At the r2SCAN+rVV10 level, SiMe3(NHSiMe3) adsorbed on bare α-Al2O3(0001) (intact molecule, surface coverage 0.73 nm^-2) shows a shortest interfacial N-Al bond, adsorbate N to substrate Al of 2.04 Å, a maximum adsorption-induced Si–N bond length change of 0.111 Å, a maximum adsorption-induced Si–C bond length change of -0.023 Å and a maximum adsorption-induced N–H bond length change of 0.018 Å.
At the r2SCAN+rVV10 level, N adatom on clean NiAl(110) (coverage of 1.08 × 10¹⁴ cm⁻²) (remark: a bond of the surface opens) shows a shortest interfacial N-Al bond, adsorbate N to substrate Al of 1.94 Å and a shortest interfacial N-Ni bond, adsorbate N to substrate Ni of 1.86 Å.